{"formula": "TiF2Br2", "sg": "Cmmm", "xc": "MACE-MPA-0+D3(BJ) (machine-learned potential)", "remark": "without LO-TO splitting", "top zone-centre optical mode [cm⁻¹]": 353}
{"formula": "TiGeO4", "sg": "Cmmm", "case": "5 GPa", "xc": "PBEsol", "remark": "without LO-TO splitting", "top zone-centre optical mode [cm⁻¹]": 825}